Calculated properties

| Formula | Space group | System | observed | Functional | Remark | Computed band gap [eV] |
|---|---|---|---|---|---|---|
| Cs$_{2}$VMnF$_{6}$ | Fm$\bar{3}$m, cubic | - | - | HSE06 | - | 4.09 |
| YCo$_{2}$Sn | I4/mmm, tetragonal | lattice fixed to that of YRh$_{2}$Sn | - | r2SCAN | - | 0.00 |
| ZrBiSe | C2/m | - | - | LDA | - | 0.00 |
| CaYPt$_{4}$In$_{2}$ | P$\bar{6}$m2, hexagonal | - | - | HSE06 | - | 0.00 |
| GaS | Pnnm, orthorhombic | +2% axial strain in the [100] direction | unstrained GaS (β): band gap 2.5 eV (indirect) | HSE06 | - | 2.54 |
| TiHfGe | P4/nmm | - | - | HSE06 | - | 0.00 |
| ordered InAs$_{0.4}$Sb$_{0.6}$ | R3m, rhombohedral | (11$\bar{2}$0) plane strained biaxially by -0.75% | unstrained InAs0.4Sb0.6 (alloy, F-43m): optical gap 0.1 eV (298 K, approximate composition of gap minimum; may be raised by Moss-Burstein shift, optical absorption) | r2SCAN0 | - | 0.63 |
| Pd$_{3}$Zn | Pm$\bar{3}$m, cubic | +1.5% (001) biaxial strain, out-of-plane dimension fixed | - | LDA | - | 0.00 |
| Na$_{2}$YCuI$_{5}$Br | P1, triclinic | - | - | HSE06 | - | 3.85 |
| BeInAlSe$_{4}$ | I$\bar{4}$, tetragonal | - | - | HSE06 | - | 2.63 |
| D022 VPt3 | I4/mmm | +1.5% uniaxial strain along [110] | - | HSE06 | - | 0.00 |
| Cd$_{2}$Be$_{3}$S$_{2}$Te$_{3}$ | R3m, rhombohedral | - | - | HSE06 | - | 0.98 |
| ordered Cd$_{0.5}$Hg$_{0.25}$Zn$_{0.25}$Te$_{0.75}$S$_{0.25}$ | Pmm2, orthorhombic | - | - | HSE06 | - | 0.85 |
| Au$_{2}$CdSnS$_{3}$Se | Cm, monoclinic | - | - | r2SCAN | - | 0.53 |
| NiPt2Au9 | C2/m | +1.5% biaxial strain in the (001) plane | - | PBEsol | - | 0.00 |
| Ti3Si | Cmcm | - | - | PBEsol+DMFT | - | 0.00 |
| AlGa$_{2}$PSb$_{2}$ | I$\bar{4}$m2, tetragonal | lattice fixed to that of AlGa$_{2}$PAs$_{2}$ | - | HSE06 | - | 1.04 |
| VNbMoP$_{3}$ | R3, rhombohedral | - | - | WC | - | 0.00 |
| Ti2WB2 | P4/mbm | - | - | PBEsol+DMFT | - | 0.00 |
| ordered AlP$_{0.25}$As$_{0.5}$Sb$_{0.25}$ | I$\bar{4}$, tetragonal | - | - | HSE06 | - | 1.70 |
| ordered Mg$_{0.5}$Zn$_{0.5}$S$_{0.5}$Se$_{0.5}$ | R3m, rhombohedral | (10$\bar{1}$0) plane strained biaxially by -2.4% | - | HSE06 | - | 3.04 |
| CaPbGa$_{2}$O$_{5}$ | Cm, monoclinic | - | - | HSE06 | - | 2.57 |
| PdGa$_{2}$ | I4/mcm, tetragonal | - | - | HSE06 | - | 0.00 |
| Na$_{4}$CdN$_{2}$ | R$\bar{3}$m, rhombohedral | - | - | HSE06 | - | 1.10 |
| Cs$_{2}$TeO$_{4}$ | I4/mmm, tetragonal | - | - | HSE06 | doubtful: two programs disagree under PBEsol | 2.77 |
| Sc$_{2}$Au$_{2}$CuZnAl$_{2}$ | P$\bar{4}$m2, tetragonal | - | - | r2SCAN | - | 0.00 |
| As2OSeS | P1 | - | - | TASK | - | 1.40 |
| Zn2PtAg | Pmmm | - | - | PBEsol | - | 0.00 |
| ordered Hf$_{0.5}$Ti$_{0.5}$WSi$_{2}$ | Pm, monoclinic | - | - | LDA | - | 0.00 |
| Cu$_{2}$SiSe$_{3}$ | Imm2, orthorhombic | lattice fixed to that of Cu$_{2}$SiS$_{3}$ | - | HSE12s | - | 0.71 |
| Ba$_{2}$LaBiO$_{6}$ | C2/m, monoclinic | -4.5% axial strain in the [010] direction | unstrained Ba2LaBiO6 (monoclinic double perovskite, C2/m): optical gap 1.77 eV (powder, diffuse reflectance) | r2SCAN | - | 2.62 |
| WFe$_{2}$ScN | P4/mmm, tetragonal | - | - | WC | - | 0.00 |